crystal, symmetry, system, functional, remark, result, expt.
orthorhombic In1 K3 P2, Ibam, -, MACE-MPA-0 (machine-learned potential), -, volume 32 Å3/atom, -
hexagonal In1 Ni5, P-62m, -, SevenNet-0 (machine-learned potential), without LO-TO splitting, highest-frequency Γ mode without LO–TO splitting 275 cm⁻¹, -
Na2Al2Po3Te, Fmm2, -, DFT (PBEsol), -, E_form -0.5 eV per atom, -
tetragonal Cd1 Cu1 Y2, P4/mmm, -, DFT (PBEsol), -, "single-crystal elastic constant C13 56.28 GPa; single-crystal elastic constant C33 98.92 GPa; single-crystal elastic constant C44 43.36 GPa; Drude ħω_p (rms average over x, y and z) 3.483 eV; intraband plasma frequency ωp (E ∥ ab) 3.245 eV; bare c-axis plasma frequency ωp,c 3.915 eV", -
monoclinic Al2 Ga1 In1 N5 Sc1, Cm, -, DFT (PBEsol), -, E_form -1.0 eV per atom, -
wurtzite InN, P63mc, +3% shear strain between [1-100] and [0001], CAM-B3LYP, -, elastic strain energy 2.910 meV per atom; stress in shear 1.968 GPa, -
FeAl, Cmcm, -, r2SCAN meta-GGA, -, E_form -0.1 eV per atom, "FeAl (B2, Pm-3m): formation enthalpy -50 kJ/mol"
monoclinic H3 I3 S3 Ti1 Zr2, Cm, -, DD-r2SCANH, -, theoretical minimum direct band gap 2.258 eV, -
orthorhombic Ba1 Ga4 S4 Se4 Sr1, C222, at a pressure of 4 GPa, PET-OMAD-S (machine-learned potential), -, volume 23 Å3/atom, -
cubic Fe4 Ta1 Ti1, F-43m, -, AM05+SOC, -, N(E) within ~0.2 eV of EF 1.179 states/eV per atom; maximum local spin moment 1.721 μB; maximum on-site orbital magnetic moment (absolute value) 0.074 μB, -
orthorhombic ordered Ta2.5Nb1.5Au, Amm2, -, PET-OMat-S (machine-learned potential), -, E_form -0.1 eV per atom, -
tetragonal Cd1 Ga2 O4, P-42m, (001) in-plane biaxial strain of -1.2%, r2SCAN meta-GGA, -, out-of-plane strain normal to (001) 1.125 %, -